Ag4AlGa3Te8 (space group Cm) | r2SCAN meta-GGA | ρ: 5.648 g/cm³ | average nearest-neighbour interatomic distance: 2.622 Å | lattice constant a: 12.57 Å | length of lattice vector b: 8.882 Å | c-axis length: 8.892 Å | interaxial angle β in the conventional cell: 90.11 °
Ni7RhPd2 (space group C2) | r2SCAN meta-GGA | ρ: 10.14 g/cm³ | average nearest-neighbour interatomic distance: 2.498 Å | lattice constant a: 4.393 Å | length of lattice vector b: 12.95 Å | c-axis length: 4.393 Å | interaxial angle β in the conventional cell: 107.8 °
Ba2SrLu4O9 (space group R32) | HSE06 hybrid DFT | ρ: 7.792 g/cm³ | average nearest-neighbour interatomic distance: 2.266 Å | lattice constant a: 5.974 Å | c-axis length: 24.95 Å | mean separation ⟨d⟩ between barium and its 3 closest neighbors: 2.718 Å | mean separation ⟨d⟩ between strontium and its 3 closest neighbors: 2.476 Å
Bi5As3Se12 (space group Pm) | HSE06 hybrid DFT | ρ: 6.143 g/cm³ | average nearest-neighbour interatomic distance: 2.600 Å | lattice constant a: 11.40 Å | length of lattice vector b: 3.961 Å | c-axis length: 13.28 Å | interaxial angle β in the conventional cell: 90.20 °